Calculated properties

Formula	System	Method	Remark	Free-surface segregation energy from a substitutional site in bulk Mo (negative if bound) (solute on the graphene fracture surface) [eV]
Co at the CSL interface of Mo(110) with two graphene layers	a single solute atom per 1.12 nm², 16:22 in-plane cell ratio, misoriented by 6.2°, graphene strained -0.1%/-2.6%	r2SCAN+rVV10	not checked against measurements; an idealized interface, with no sites tried inside the graphene	3.33